Simulation summary

Cs2CuSbBr6 [Fm-3m], temperature: 300, carriers: electrons, doping: 19 by AMSET in r2SCAN with spin-orbit coupling -> Seebeck coefficient calculated with AMSET at 300 K and an electron concentration of 10¹⁹ cm⁻³ -238 μV/K